Computed values

Within transition-state theory on PBEsol with r2SCAN+rVV10's prefactor, a single Ru adatom on Cu(100) with Ir in a quarter of its top layer (remark: not checked against measurements; the adatom is metastable, as it's lower once it enters or rearranges the surface; the added element's arrangement is assumed; the prefactor is assumed, and may be tenfold off) is found to have a rate per path of exchange with a surface atom (25 °C) of 13000 s⁻¹, a rate per path of exchange with a surface atom (100 °C) of 640000 s⁻¹, a rate per path of exchange with a surface atom (250 °C) of 5.7e+07 s⁻¹ and a rate per path of exchange with a surface atom (400 °C) of 6.9e+08 s⁻¹.